Simulation summary

Formula	Symmetry	Case	Method	Net magnetic moment [μB per atom]
MnAl	P4/mmm	-2.25% uniaxial strain along [001]	r²SCAN	1.32
wolframite-type nickel molybdate	-	two-up, one-down spin sequence	r²SCAN	0.11